DFT results

| Formula | Space group | Case | Method | Remark | Result |
|---|---|---|---|---|---|
| Ta4CN3 | P-6m2 | - | DFT (r2SCAN) | - | formation energy per atom -1.10 eV per atom |
| Ca3Au2Ga7 | C2/m | neutral interstitial H, 36-atom supercell, referenced to the pure elements | PET-OMat-S (machine-learned potential) | - | E_f 0.36 eV |
| Zr3SiO8 | I-42m | neutral Zr monovacancy (8-fold site), 24-atom supercell, referenced to the pure elements | BLYP | doubtful: it includes the strain energy of another functional's geometry | E_f 16.45 eV |
| PbCd3SSe3 | Pmm2 | - | SCAN+rVV10 | - | computed band gap Eg 1.10 eV |
| MgPtAl | Pnma | neutral Mg monovacancy, 24-atom supercell, referenced to the pure elements | r2SCAN+rVV10 | doubtful: it includes the strain energy of another functional's geometry | E_f 2.38 eV |
| WSnS2Se2 | - | Te substituting for Se (2-fold site) in a sheet, 25% Te doping | DFT (r2SCAN) | doubtful | electron work function 5.81 eV |
| Hf3ZrSb2As2 | P3m1 | neutral As interstitial, 32-atom cell | r2SCAN+D3(BJ)-ATM+SOC | - | density of electronic states g(E) within roughly 0.4 eV on either side of the Fermi level 0.367 states/eV per atom |
| TiMnAl2 | P4/mmm | (110) surface, 3.9 Å film | DFT-PBEsol | - | net magnetization 0.79 Bohr magnetons per atom |